| crystal | system | method | remark | result |
|---|---|---|---|---|
| melt-quenched amorphous C₇₉H₂₁ (at.%, density 2.171 g/cm³) | - | r²SCAN+rVV10 | a learned potential made the glass | pressure 2.0 GPa |
| melt-quenched amorphous (B₂O₃)₀.₃₅₁(MgO)₀.₂₇(CaO)₀.₁₈₉(ZrO₂)₀.₁₈₉ | - | r²SCAN+rVV10 | a learned potential made the glass | density 3.152 g/cm³; Young's modulus 75.430 GPa; mean coordination of the cations 4.545; mean bond length 1.907 Å; formation energy -2.948 eV/atom |
| a-Fe₆₄Hf₉B₂₇ | - | r2SCAN meta-GGA | a learned potential made the glass; this method failed its lab check | vibrational thermal conductivity at 300 K 0.67 W/(m K) |
| melt-quenched amorphous (HfO₂)₀.₅₆₈(SiO₂)₀.₃₇₉(Al₂O₃)₀.₀₅₃ | - | r²SCAN+rVV10 | a learned potential made the glass | harmonic heat capacity (500 K) 0.443 J/(g K); harmonic heat capacity (600 K) 0.464 J/(g K) |
| melt-quenched amorphous Si₄₀N₄₀O₂₀ (at.%) | C interstitial defect, mean value for the sites sampled | HSE06 hybrid DFT | this method missed its lab check in oxides; a learned potential made the glass; often inside a band | vertical level above valence band (charge -1 to -2) 4.99 eV; vertical level below conduction band (charge -1 to -2) -0.31 eV |
| melt-quenched amorphous (Al₂O₃)₀.₄₅₈(HfO₂)₀.₄₇₃(Ta₂O₅)₀.₀₆₉ | - | r²SCAN+rVV10 | a learned potential made the glass | harmonic heat capacity (500 K) 0.507 J/(g K); harmonic heat capacity (600 K) 0.529 J/(g K) |
| melt-quenched amorphous Al₂₅Hf₁₂.₅O₆₂.₅ (at.%) | I replacing O | HSE06 hybrid DFT | this method missed its lab check; a learned potential made the glass | standard deviation over sites of the vertical level above valence band (charge -1 to 0) 0.76 eV |
| melt-quenched amorphous (ZnO)₀.₄₅₄(SiO₂)₀.₃₀₉(WO₃)₀.₂₀₆(In₂O₃)₀.₀₃₁ | - | r²SCAN+rVV10 | a learned potential made the glass | density 4.89 g/cm³ |
| amorphous Si63H28C9 at 2.246 g/cm³ | - | r²SCAN+rVV10 | a learned potential made the glass | Young's modulus 98.149 GPa; mean coordination 4.021; mean bond length 2.278 Å; formation energy 0.179 eV/atom; pressure 4.230 GPa |
| amorphous Al81Ta14Nb5 oxide | - | r²SCAN+rVV10 | a learned potential made the glass | density 4.337 g/cm³; Young's modulus 143.756 GPa; mean coordination of the cations 4.793; mean bond length 1.847 Å; formation energy -3.171 eV/atom |
| amorphous Ti59La41 oxide | - | r²SCAN+rVV10 | a learned potential made the glass; this method failed its lab check; its conductivities tend to be low | Allen-Feldman thermal conductivity at 300 K 0.823 W/(m K); thermal diffusivity at 300 K 0.349 mm²/s |
| melt-quenched amorphous (Ta₂O₅)₀.₃₆₇(Al₂O₃)₀.₃(HfO₂)₀.₂₁₇(SiO₂)₀.₁₁₇ | - | r²SCAN+rVV10 | a learned potential made the glass | electronic dielectric constant 3.52; static dielectric constant 12.2 |